DFT results

compound  system  theory  remark  infrared intensity (per cell, field normal to the surface) [km/mol]
SiO2(101) (α-cristobalite, 4.9 single silanols/nm²)  band of the bend of OH bonded to Ga and Si (one mode per cell) at the reacting site after the step O-SiMe3* + GaMe3 → O-GaMe2* + SiMe4 (earlier: SiMe3(NMe2) binds at O-H and loses NMe2 as HNMe2), slab model with a cell area of 1.6 nm²  rev-vdW-DF2  not checked against measurements; the product may have lower forms  56